Simulation summary

first intermediate in the aqueous cleavage of the Ti-O bond of TiF3-OSi(OH)3 (a cluster model of a silicate of Ti) by HF, 3 further explicit waters, etchant at 1 mol/L, a path on which the metal first binds the new group; at this point: with the bond whole and a new group other than water on the metal; B3LYP-D4/C-PCM; length of the Ti–O bond to the leaving group: 1.817 Å
the third transition state in the aqueous cleavage of the Ti-O bond of Ti(OH)3-OTi(OH)3 (a cluster model of TiO2) by H2SO4, 3 further explicit waters, etchant at 1 mol/L, its parts already together, a path on which the metal first binds the new group; at this point: Ti-O breaks; B3LYP-D4/C-PCM; length of the Ti–O bond to the leaving group: 3.049 Å; magnitude of the imaginary vibrational frequency: 34 cm^-1
protolytic ligand exchange Ti(CH₃CH(CH₃)O)4 + N₂H₄ → Ti(CH₃CH(CH₃)O)3(NH₂NH) + CH₃CH(CH₃)OH in the gas phase; ωB97X-D3(BJ); first reactant's reacting Ti–O bond length: 1.80 Å; Mayer's bond order for the reacting titanium-oxygen bond in the first-listed reactant: 0.97; Ti Hirshfeld charge (first reactant): 0.60 e; internuclear distance of the reacting H–N bond in the second reactant: 1.02 Å; H–N Mayer bond order in the second reactant (reacting bond): 0.99